* BaRh₂Ge₂As₄ [P2₁/c, monoclinic]: r²SCAN mass density 6.53 g/cm^3, formation energy with respect to competing phases 188 meV/atom, cohesive energy per atom 4.04 eV per atom, D(EF) 0.41 per eV per atom
* TaPd₂Ge₃ [Pnma, orthorhombic]: r²SCAN mass density 10.23 g/cm^3, formation energy with respect to competing phases 99 meV/atom, cohesive energy per atom 4.92 eV per atom, D(EF) 0.16 per eV per atom
* B₉C₃F₁₅ [R-3, rhombohedral]: rev-vdW-DF2 mass density 2.01 g/cm^3, formation energy with respect to competing phases 44 meV/atom
* MoSbS₄ [P2₁/c, monoclinic]: r²SCAN+rVV10 mass density 4.25 g/cm^3, formation energy with respect to competing phases 46 meV/atom, cohesive energy per atom 4.10 eV per atom
* SnC [R-3m, rhombohedral]: r²SCAN+rVV10 mass density 6.66 g/cm^3, cohesive energy per atom 4.81 eV per atom, D(EF) 0.058 per eV per atom
* Ni₂SnO₄ [Fd-3m, cubic]: r²SCAN+U mass density 6.38 g/cm^3, formation energy with respect to competing phases 65 meV/atom
* MgCdSi [P21/m]: r²SCAN mass density 4.31 g/cm^3, formation energy with respect to competing phases 66 meV/atom, cohesive energy per atom 2.52 eV per atom, D(EF) 0.14 per eV per atom
* YTl₂O [P4/nmm, tetragonal]: r²SCAN mass density 9.61 g/cm^3, cohesive energy per atom 4.47 eV per atom, D(EF) 0.277 per eV per atom
* Al₂ZrO₅ [Cmcm, orthorhombic]: r²SCAN mass density 4.19 g/cm^3, formation energy with respect to competing phases 108 meV/atom, cohesive energy per atom 6.75 eV per atom
* BaCaSi [Pnma, orthorhombic]: SCAN mass density 3.47 g/cm^3
* BaNi₂HfO₆ [Cm, monoclinic]: r²SCAN+U mass density 7.17 g/cm^3, formation energy with respect to competing phases 58 meV/atom
* Tm₄OsTe₃ [I4/mmm, tetragonal]: r²SCAN+rVV10 mass density 9.36 g/cm^3, formation energy with respect to competing phases 164 meV/atom, D(EF) 0.62 per eV per atom
* Be4SiO3N2 [Cmc21]: r²SCAN mass density 3.11 g/cm^3, formation energy with respect to competing phases 31 meV/atom, cohesive energy per atom 6.11 eV per atom
* CaAgCoF6 [C2/c]: r²SCAN+U mass density 4.20 g/cm^3, formation energy with respect to competing phases 62 meV/atom
* LiMnSi [P4/nmm, tetragonal]: r²SCAN mass density 3.20 g/cm^3, formation energy with respect to competing phases 148 meV/atom, cohesive energy per atom 3.34 eV per atom, D(EF) 0.27 per eV per atom
* Hf3B [Pmc21]: r²SCAN mass density 12.81 g/cm^3, formation energy with respect to competing phases 11 meV/atom, cohesive energy per atom 6.71 eV per atom, D(EF) 0.38 per eV per atom